Calculated properties

When Li2SrSiO4 (space group I-42m) is calculated with PBE, the cell volume per atom is 11.4 Å3/atom. When NH4FeF3 (space group P-4m2) is calculated with r²SCAN+rVV10, the net magnetic moment μ is 0.00 Bohr magnetons per atom. We ran spin-polarised G0W0@HSE06 on FeSbO4 (space group I41md) (start: HSE06) and found that its onset of empty d states above E$_C$ in HSE06-based G0W0 is 0.60 eV. We ran PBE on Mn$_2$Lu$_5$O$_{12}$ (space group C2/m, monoclinic) and found that its cell volume per atom is 12.2 Å3/atom. When CaNiC$_2$O$_6$ (space group R$\bar{3}$, rhombohedral) is calculated with r²SCAN+U, the largest atom-resolved magnetic moment is 1.73 μ_B, the saturation magnetisation μ_0M_s is 0.22 T and the magnetic energy difference ΔE = E$_{other}$ − E$_{FM}$ (lowest-energy other order) is 0.0 meV per magnetic atom. We ran r²SCAN+rVV10 on NaCaAs (space group Pnma) and found that its bulk modulus B$_0$ is 42 GPa. We ran HSE06 on ReTiBa$_2$O$_6$ (space group Fm$\bar{3}$m, cubic) and found that its net magnetic moment μ is 0.00 Bohr magnetons per atom. When CeCs$_2$I$_4$Cl$_2$ (space group I4/mmm, tetragonal) is calculated with r2SCAN, the ΔH$_f$ is -1.84 eV per atom. We ran the free ion's multiplets on HfEu$_2$BaO$_6$ (space group C2/m, monoclinic) and found that its μ$_{eff}$ (free f ion, 300 K) is 3.1 μ_B. When VMnO$_4$ (space group Pnc2, orthorhombic) is calculated with r2SCAN, the net magnetic moment μ is 0.67 Bohr magnetons per atom. When double perovskite CrFeLa$_2$O$_6$ (space group R$\bar{3}$, rhombohedral) is calculated with r²SCAN+U fit to orders, the paramagnetic Curie temperature θ$_p$ by total-energy mapping of magnetic orders is -122 K. When MnLiKTe$_2$ (space group I$\bar{4}$m2, tetragonal) is calculated with r2SCAN, the cell volume per atom is 29.8 Å3/atom. We ran r²SCAN+U on NiCo2O2(BO3) (space group Pbam) and found that its ΔH$_f$ is -1.66 eV per atom. When Li$_2$SiN$_2$ (space group I$\bar{4}$2d, tetragonal) is calculated with r2SCAN, the ΔH$_f$ is -1.12 eV per atom. When Cu$_3$Ca$_2$O$_4$Br$_2$ (space group I4/mmm, tetragonal) is calculated with r²SCAN+rVV10, the largest atom-resolved magnetic moment is 0.66 μ_B. When Th$_4$Y$_4$La$_3$ (space group I4/mmm, tetragonal) is calculated with r2SCAN, the ΔH$_f$ is 0.07 eV per atom.